DFT results

Q: What does r2SCAN give for RhIrGaAl (F-43m)?
A: The plasma frequency ω_p is 4.81 eV, the rms band velocity at the Fermi level is 5.70 ×10⁵ m/s and the λ × ρ_0 is 16.7 ×10⁻¹⁶ Ω m².

Task: estimate the r2SCAN result for Sc₂Pd₂Si₃ (Cmcm).
Answer: plasma frequency ω_p 2.61 eV, rms band velocity at the Fermi level 3.03 ×10⁵ m/s, λ × ρ_0 25.0 ×10⁻¹⁶ Ω m², lowest free-carrier plasma energy 1.98 eV, plasma frequency along the direction where it is highest 3.32 eV and electrical resistivity times electron mean free path (ρ·λ) for transport along the best axis 16.6 ×10⁻¹⁶ Ω m²